{"compound": "monoclinic Al2In5Sb7", "space_group": "Cm, #8", "system": "substitutional gallium on the indium site (GaIn) (site 1 of 5), 1 out of 15", "method": "DFT-r2SCAN", "lattice parameter along the a axis [Å]": 7.866, "unit cell dimension b [Å]": 4.542, "unit-cell parameter c [Å]": 26.11, "mean distance between the dopant and its 4 nearest neighbours [Å]": 2.669, "volumetric strain based on volume per atom [%]": -0.911}